Calculated properties

compound  symmetry  case  theory  substitution energy E_sub [eV]
SiO2  P1  N substituting for O (site 6 of 8), 1 in 16  DFT-PBEsol  5.3
ordered Si2.5Ge1.5C  Cm  germanium-site antimony (Sb_Ge) (site 2 of 3), 1 in every 9 substituted  DFT-PBEsol  1.1